{"compound": "cubic GaTh4Se3", "space_group": "Pm-3m, #221", "method": "r²SCAN+rVV10", "electronic DOS at the Fermi energy [per eV per atom]": 0.77}
{"compound": "trigonal Zr3Te2S4", "space_group": "P3m1, #156", "method": "r²SCAN+rVV10", "theoretical Eg [eV]": 0.0}